Relaxed structures from a DFT study of Al(C2H5)3 adsorbed on Al/Ni-terminated NiAl(110) precovered with 0.6 iPr-amd per nm²

They can include metastable forms and reference structures, such as a clean host or a free molecule. Learned potentials proposed many of the starting structures, and made any amorphous part.

A slab (Al57C14H32N2Ni56), relaxed in rev-vdW-DF2 with the first 56 atoms held:
161
Lattice="14.112 0 0 -4.704 11.6418 0 0 0 30" pbc="T T F"
Ni 0 0 6
Ni 7.056 0 6
Al 4.704 0.832 6
Al 11.76 0.832 6
Ni 2.352 1.663 6
Ni 9.408 1.663 6
Al 0 2.495 6
Al 7.056 2.495 6
Ni 4.704 3.326 6
Ni 11.76 3.326 6
Al 2.352 4.158 6
Al 9.408 4.158 6
Ni 0 4.989 6
Ni 7.056 4.989 6
Al -2.352 5.821 6
Al 4.704 5.821 6
Ni 2.352 6.652 6
Ni 9.408 6.652 6
Al 0 7.484 6
Al 7.056 7.484 6
Ni -2.352 8.316 6
Ni 4.704 8.316 6
Al 2.352 9.147 6
Al 9.408 9.147 6
Ni 0 9.979 6
Ni 7.056 9.979 6
Al -2.352 10.81 6
Al 4.704 10.81 6
Ni 3.528 0 8.037
Ni 10.584 0 8.037
Al 1.176 0.832 8.037
Al 8.232 0.832 8.037
Ni 5.88 1.663 8.037
Ni 12.936 1.663 8.037
Al 3.528 2.495 8.037
Al 10.584 2.495 8.037
Ni 1.176 3.326 8.037
Ni 8.232 3.326 8.037
Al -1.176 4.158 8.037
Al 5.88 4.158 8.037
Ni 3.528 4.989 8.037
Ni 10.584 4.989 8.037
Al 1.176 5.821 8.037
Al 8.232 5.821 8.037
Ni -1.176 6.652 8.037
Ni 5.88 6.652 8.037
Al 3.528 7.484 8.037
Al 10.584 7.484 8.037
Ni 1.176 8.316 8.037
Ni 8.232 8.316 8.037
Al -1.176 9.147 8.037
Al 5.88 9.147 8.037
Ni -3.528 9.979 8.037
Ni 3.528 9.979 8.037
Al 1.176 10.81 8.037
Al 8.232 10.81 8.037
Ni 7.061 0.004 10.037
Ni 9.408 1.663 10.047
Ni 11.755 3.322 10.037
Ni -0.013 4.996 10.016
Ni 7.065 4.989 10.031
Al 4.721 5.832 10.045
Ni 9.406 6.645 10.043
Ni 2.361 6.663 10.025
Ni -2.362 8.305 10.024
Ni 4.705 8.322 10.043
Al 9.389 9.135 10.043
Ni 0.014 9.971 10.015
Ni 7.046 9.977 10.031
Ni 0.019 0.002 10.083
Al 4.712 0.836 10.056
Al 11.758 0.828 10.07
Al -0.008 2.489 10.056
Al 7.057 2.498 10.071
Ni 4.685 3.324 10.079
Al 2.351 4.16 10.079
Al 9.409 4.154 10.07
Al 11.756 5.816 10.075
Al 0 7.484 10.066
Al 7.056 7.483 10.068
Al 2.356 9.151 10.075
Al -2.35 10.81 10.083
Al 4.702 10.813 10.07
Ni 2.353 1.664 10.189
Ni 1.118 3.337 11.948
Ni 10.57 0.002 11.997
Ni 5.865 1.667 11.993
Ni 12.947 1.658 11.99
Ni 8.245 3.323 11.997
Ni 3.576 5.038 11.952
Ni 10.578 4.98 12.001
Ni -1.178 6.651 11.99
Ni 5.881 6.659 11.993
Ni 1.177 8.316 11.99
Ni 8.229 8.307 11.992
Ni -3.58 9.924 11.95
Ni 3.535 9.987 12.001
Ni -1.11 11.637 11.955
Al 1.178 5.825 12.145
Al -1.178 9.142 12.137
Al 8.224 0.836 12.198
Al 10.591 2.49 12.196
Al -1.186 4.158 12.195
Al 5.91 4.162 12.154
Al 8.229 5.818 12.198
Al 3.529 7.501 12.187
Al 10.583 7.464 12.187
Al 5.882 9.149 12.199
Al 1.189 10.809 12.196
Al 8.199 10.804 12.155
Al 1.19 0.824 12.39
Al 3.515 2.498 12.409
H 3.631 4.559 14.04
H -3.635 10.414 14.036
N 1.724 0.692 14.279
N 2.954 2.651 14.303
C 3.386 3.924 14.93
H -1.364 10.262 14.922
C -3.381 11.057 14.918
C 2.285 1.703 14.966
H 5.457 3.276 15.088
H 1.345 4.652 15.127
H 13.371 0.047 15.189
C -2.235 10.306 15.596
C 4.704 3.802 15.697
C 2.305 4.722 15.662
H 2.601 5.782 15.679
C 9.436 11.118 15.732
H -2.553 9.273 15.807
H 5.091 4.807 15.923
H 9.055 10.096 15.883
C 2.092 1.797 16.459
H -1.902 10.752 16.542
H 4.603 3.255 16.647
H 1.128 2.29 16.665
H 2.15 4.407 16.702
H -4.547 11.577 16.723
H 2.055 0.81 16.921
H 2.883 2.37 16.944
H 8.851 9.509 18.768
H -2.632 10.826 18.755
H 6.38 9.337 19.288
H 3.396 0.009 19.6
C -2.323 11.238 19.728
C 8.492 9.738 19.791
H 8.362 10.838 19.782
H 1.711 0.445 19.937
H 7.228 7.955 19.999
C 7.138 9.051 20.034
H -1.662 9.372 20.638
C -2.404 10.17 20.832
H 6.728 9.303 21.024
Al 9.948 9.296 21.052
H -2.088 10.597 21.802
H 9.212 7.062 22.007
C 9.662 7.958 22.475
H -2.423 7.136 22.674
H 8.864 8.336 23.141
C 10.893 7.558 23.305
H -2.782 8.423 23.826
H 10.656 6.804 24.072
